First-principles data

According to DFT-r2SCAN, a Ga atom (bonded to 4 O and 1 H; to 4 O without the defect; 2.03 Å from the defect) at interstitial H (charge -1; as H on metal; nearest metals Ga at 1.6 Å, Ga at 2.0 Å, In at 2.6 Å, Zn at 3.5 Å and Zn at 3.5 Å) in a-InGaZnO4 obtained at a quenching rate of 270 K ps⁻¹ (remark: not checked against measurements; a learned potential made the glass; usually not the lowest form at this charge; without the cell's charged background, about 0.2 eV higher per unit of positive charge; with the core hole its sign may differ) has an initial-state Ga 1s binding-energy shift (relative to its element's mean in the defect-free film) of 0.12 eV and an initial-state Ga 1s binding-energy shift (relative to the same atom without the defect) of -0.03 eV.